clean Ni(111), ordered monolayer of the carboxylic acid C12H25NO2 (R-COOH → RCOO* + ½ H2, R = 11-aminoundecyl), 4.81 molecules per nm², 1 per cell by r2SCAN+rVV10 on rev-vdW-DF2 geometries (remark: not checked against measurements) => ΔE_rxn per molecule (vs uncoated surface + gas, negative if favourable) -2.17 eV, work function of the bare surface 5.02 eV
diffusion of the pair of substitutional Ti and a vacancy on Al sites along the coincidence interface of Al3Sc(111) with O-terminated α-quartz SiO2(0001), matched at 3:4 surface cells, rotated by 30°, SiO2 strained by 1.7% and 1.7% by DFT-PBEsol (remark: the same calculation in r2SCAN missed its lab check; an idealized interface; not relaxed in its magnetic state; a lower structure may exist) => defect segregation energy with respect to bulk Al3Sc (negative = bound) -2.18 eV
short-circuited Pt/PbTiO3/Pt heterostructure (tetragonal P4mm film, all layers (001)-oriented), 17 cation planes thick, ending in PbO, fcc Pt strained to fit the film, abrupt single-domain model, with Ba in place of all the outermost cations at its top interface, polarized toward the top interface, at the interface that the polarization points toward by r2SCAN+rVV10 (remark: not checked against measurements) => density of atomic contacts across the interface between film-side Ba and electrode-side Pt 33.2 per nm², smallest interatomic separation between film-side Ba and electrode-side Pt 3.01 Å, ⟨d⟩ of Ba(film)–Pt(electrode) contacts 3.84 Å
In-Ga-Zn oxide (amorphous, 1:4:1 metal atomic ratio), O atom (neighbours Ga at 1.89 Å (which has 5 O), Zn at 1.96 Å (4 O), In at 2.07 Å (5 O)), defect-free, quenched sample 3, 1 eV broadening, energy scale calibrated to ZnO's measured peak by LAK with a full core hole on r2SCAN geometries (remark: not checked against measurements; a learned potential made the glass) => maximum cross-section σ_max of the 1st of 3 O K-edge absorption peaks 1.06 Mb, oxygen K-edge photoabsorption cross section at peak 2 of 3 0.59 Mb, O K-edge XANES intensity at the top of peak 3 of 3 (as a cross section) 0.57 Mb